DFT results

crystal	system	functional	remark	equilibrium charge state with EF = E_VBM of GaN [e]	stable charge state for the Fermi level at the GaN conduction band minimum [e]
Ga_Si near the interface of the Si₃N₄-capped polar faces of GaN	Ga-face (0001) GaN/a-Si₃N₄ interface 1, site 2.6 Å into the Si₃N₄, bonded to 4 N	HISS	one site in one model; shallow levels aren't counted; the defect moves or rebonds away from this site	0.00	-1